Compound; Space group; Case; expt.; Functional; Remark; Result
rhombohedral B₂NP; #160; (11-20) facet, 13.0 Å thick film; -; DFT-LDA; -; electron work function 4.9 eV
Li; Fm-3m; neutral B interstitial, 36-atom cell, from the pure elements; -; DFT (PBEsol); -; ΔEf 1.8 eV
orthorhombic WSiGe; #65; (0 1 0) facet, 15.9 Å thick film; -; RPBE; -; electron work function 4.2 eV
β-silicon nitride; -; (0001) facet, 4.4 Å thick film; bulk Si3N4 (amorphous): band gap 5.0 eV (approximate value); PBE0@PBE; -; computed Eg 3.4 eV
cubic GeC₂N₄; #224; -; -; WC; -; computed Eg 4.5 eV
rocksalt manganese(II) oxide; -; (1 1 0) facet, 7.9 Å thick film; -; DFT (PBE); not the ground state; "DOS near EF (about ±0.2 eV) 0.470 states/eV per atom; spin polarization ratio near the Fermi energy 25.44 %; largest single-site spin moment (m_max) 4.356 μB"
4H-niobium diselenide; -; I substitutional on Se (site 2 of 4), 1 out of 24; -; PBE+D3(BJ); doubtful; DOS near EF (about ±0.4 eV) 0.686 states/eV per atom
alpha-cristobalite GeO2; P41212; neutral O interstitial, 24-atom cell, Ge-rich; -; PBE+D3; doubtful: it includes the strain energy of another functional's geometry; ΔEf 4.1 eV